- α-cristobalite SiO2(101) with 4.9 single silanols per nm², band of the O-H stretch of weakly hydrogen-bonded OH bonded to Si (the lower in wavenumber of 2 such; one mode per cell) at the reacting site before the step O-H* + Ir(MeCp)(chd) → O-Ir(chd)* + MeCpH (chd = 1,3-cyclohexadiene), 1.6 nm² cell: PBEsol d_avg of the bonds involved in the stretching mode 0.984 Å
- bare α-Al2O3(0001), band of the Al-F stretch of F bonded to Al (one mode per cell) at the reacting site after the step MoF6 → MoF5* + F*, 1.4 nm² cell: r2SCAN+rVV10 (remark: the product may have lower forms) d_avg of the bonds involved in the stretching mode 1.667 Å, axial component of the bond's Cartesian interatomic force constant 24.2 eV/Å²
- clean Ru(0001) surface, band of the C-O stretch of CO bonded to W (the higher in wavenumber of 2 such; one mode per cell) at the reacting site after the step W(CO)5* → W(CO)4* + CO* (earlier: W(CO)6 dissociates at its bond to CO), 1.0 nm² supercell: rev-vdW-DF2 (remark: the product may have lower forms) d_avg of the bonds involved in the stretching mode 1.153 Å
- β-Si3N4(0001) surface terminated with 6.0 NH2 and 6.0 NH per nm², band of the C-H stretch of CH2 bonded to two C (the lower in wavenumber of 2 such; one mode per cell) at the reacting site after the step Ru(chd)(CO)3 → Ru(chd)(CO)2* + CO (chd = 1,3-cyclohexadiene), 1.5 nm² supercell: r2SCAN+rVV10 (remark: the product may have lower forms) d_avg of the bonds involved in the stretching mode 1.101 Å, axial component of the bond's Cartesian interatomic force constant 27.5 eV/Å²
- amorphous InGaZnO4 slab bearing 6.9 OH per square nanometer of surface, band of the O-H stretch of OH bonded to Ga and Mo (one mode per cell) at the reacting site before the step O-H* + O-MoO2Cl* → (O)2MoO2* + HCl (earlier: MoO2Cl2 binds at O-H and loses Cl as HCl), 1.2 nm² supercell: PBEsol (remark: one small patch, and a learned potential made the glass) d_avg of the bonds involved in the stretching mode 0.972 Å
- O/Mo(110) (2×1), 0.5 ML in threefold hollow sites, band of the antisymmetric Mo-N stretch of NH2 bonded to two Mo (one mode per cell) at the reacting site after the step NH3 → NH2* + H* (NH3 dissociates at a bond to H), 1.1 nm² supercell: PBEsol (remark: the product may have lower forms) d_avg of the bonds involved in the stretching mode 2.150 Å
- OH-terminated Si(111) (one OH per surface Si atom), band of the O-H stretch of OH bonded to Si (8 modes per cell) at the reacting site before the step O-H* + HfCl4 → O-HfCl3* + HCl, 1.2 nm² supercell: r2SCAN+rVV10 (remark: an idealized termination) d_avg of the bonds involved in the stretching mode 0.964 Å, axial component of the bond's Cartesian interatomic force constant 48.8 eV/Å²
- bare Ir(111), band of the antisymmetric C-H stretch of CH3 bonded to Pt (6 modes per cell) at the reacting site after the step Pt(MeCp)Me3 → C9H15Pt* + H* (Pt(MeCp)Me3 dissociates at a C-H bond of the ring's methyl), 1.0 nm² cell: PBEsol (remark: the product may have lower forms) d_avg of the bonds involved in the stretching mode 1.102 Å
- 4H-SiC(0001) with 1 ML of OH atop the surface Si atoms, band of the Mo-O stretch of O bonded to Mo (mixed with the bend of OH bonded to Si; one mode per cell) at the reacting site after the step O-H* + MoO2Cl2 → O-MoO2Cl* + HCl, 1.0 nm² supercell: PBEsol (remark: an idealized termination; the product may have lower forms) d_avg of the bonds involved in the stretching mode 1.702 Å